Simulation summary

rev-vdW-DF2//r²SCAN+rVV10 run on chlorine-passivated silicon (001) 2×1 surface at +3.0% strain parallel to the surface, reaction Ge (second layer) + Si (top layer) → Ge (top layer) + Si (second layer) (direct exchange between the top two layers; the two bonded atoms swap places directly, with no adatom or vacancy to help), in-plane supercell area 2.51 nm² (remark: not checked against measurements) finished: activation barrier = 3.21 eV, reverse barrier = 2.90 eV
DFT-PBEsol run on rock-salt TiN (space group Fm-3m), H on N's site (remark: not checked against measurements) finished: isotropic principal value of the elastic dipole (positive if it expands the crystal) = -0.7 eV